formula & symmetry & case & method & remark & result \\
\hline
HeLi4Mg2Zr4As2P6 & P1, no. 1 & spin-paired calculation & r²SCAN & - & formation enthalpy -0.86 eV atom⁻¹ \\
Ba7Cu2Bi(110) slab & Cmc21, no. 36 & - & r²SCAN & on (110), with the saddle 0.66 eV below the gas & dissociative adsorption barrier of gas-phase N2 (r2SCAN) 0.00 eV \\
Ta2Be17(01-12) slab & R-3m, no. 166 & - & r²SCAN & - & surface formation energy 2.80 J/m^2 \\
HfAs2 & Pnnm, no. 58 & - & r²SCAN & - & formation enthalpy -0.81 eV atom⁻¹ \\
Ta6AuC4Sb & Pmmn & - & r²SCAN & - & V/N 13.7 Å^3/atom \\
BaSrSiS4 & Pnma & - & r²SCAN & - & net magnetization 0.00 μB/atom \\
CaGd3Y4N8 & I4/mmm, no. 139 & - & r²SCAN & - & volumetric mass density 6.79 g cm⁻³; energy above the convex hull of competing phases 36 meV/atom; E_coh 6.03 eV atom⁻¹; electronic DOS g(EF) 0.26 per eV per atom \\
TlBiO3 & Pca21, no. 29 & - & HSE06 with spin-orbit coupling & - & HSE06+SOC band gap 1.73 eV; valence-band-edge spin splitting calculated with HSE06 0.000 meV; coefficient of the k-linear term in the valence-band-edge spin splitting calculated with HSE06 0.02 eV Å; Rashba character of the spin texture around the valence band maximum in HSE06 0.00 %; HSE06 spin-splitting energy ΔE at the CBM 0.000 meV; HSE06 k-linear spin-splitting coefficient at the CBM 0.05 eV Å \\
TiWC2 & R-3m & - & r²SCAN & - & modulus of rigidity (G) 230 GPa; Young's modulus E 557 GPa \\
RbBa2Sr2Ca2H5S4 & Ccce & - & r²SCAN & - & volumetric mass density 3.33 g cm⁻³; energy above the convex hull of competing phases 26 meV/atom; E_coh 3.73 eV atom⁻¹ \\
NiPd5 & Cmmm, no. 65 & - & r²SCAN & - & V/N 14.4 Å^3/atom \\
Sc7TiP8 & Fm-3m & (100) surface & r²SCAN & on the Sc3TiP4 side of (100), next to P and Ti & r2SCAN dissociative adsorption energy of H2 (adjacent fragments) 1.23 eV \\
Nd3Si6N11 & P4bm, no. 100 & - & r²SCAN & without LO-TO splitting & maximum zone-center phonon frequency (no LO-TO splitting) 1169 cm⁻¹ \\
K2W2O7 & Cmc21, no. 36 & - & r²SCAN & - & volumetric mass density 5.65 g cm⁻³; energy above the convex hull of competing phases 6 meV/atom; E_coh 5.80 eV atom⁻¹ \\
NiIr3Si2(113) slab & P-4m2, no. 115 & spin-paired calculation & r²SCAN & - & surface formation energy 2.17 J/m^2 \\
CsPd2Te3 & R-3m, no. 166 & - & r²SCAN & - & net magnetization 0.00 μB/atom \\